Calculated properties

LaPd2Ge3 [I4/mmm] | revTPSS | crystal density 8.18 g/cm^3 | density of states at the Fermi level 0.52 per eV per atom
CaMg2Au [Cmcm] | r²SCAN | crystal density 4.97 g/cm^3 | energy above the convex hull of competing phases -8 meV/atom | E_coh per atom 2.76 eV/atom | density of states at the Fermi level 0.45 per eV per atom